DFT results

[rVV10] C26H18Se2 in P-1, at 1 GPa (remark: without LO-TO splitting): top zone-centre optical mode = 3149 1/cm
[PET-OMat-S (machine-learned potential)] LaScPtCoZn4 in #38 (remark: without LO-TO splitting): top zone-centre optical mode = 221 1/cm
[HSE] Nb-Au-Al compound NbAuAl in #194 (remark: without LO-TO splitting): top zone-centre optical mode = 332 1/cm
[PET-MAD-S 1.6+D3(BJ) (machine-learned potential)] C5H4N2O3S2 in P-1, at 0.5 GPa (remark: doubtful: it relaxed to a cell whose proportions differ from the given one's by over 8%; without LO-TO splitting): top zone-centre optical mode = 3544 1/cm
[r2SCAN+D3(BJ)-ATM] yttrium indium aluminum nitride YIn3AlN5 in #160 (remark: without LO-TO splitting): top zone-centre optical mode = 773 1/cm
[MACE-MPA-0 (machine-learned potential)] Pt-Rh-Co compound Pt3RhCo6 in #156 (remark: without LO-TO splitting): top zone-centre optical mode = 262 1/cm
[PET-OMat-S (machine-learned potential)] Ni-Rh-Al compound NiRhAl4 in #156 (remark: without LO-TO splitting): top zone-centre optical mode = 367 1/cm
[GGA-PBEsol] Sc-Ru-In compound ScRuIn5 in #123 (remark: without LO-TO splitting): top zone-centre optical mode = 217 1/cm